DFT results

Si substituting for Mo at the coincidence interface of tetragonal MoSi₂(110) with Ta-terminated WC-type TaN(0001), substituting on the most open Mo site, one antisite atom per 0.71 nm², matched at 4:9 surface cells, rotated by 0.1°, TaN strained by 2.8% and 2.5%; r²SCAN (remark: not checked against measurements; an idealized interface, with no sites tried inside the TaN); energy change on moving the solute from a substitutional site in bulk MoSi₂ to the segregation site: -3.74 eV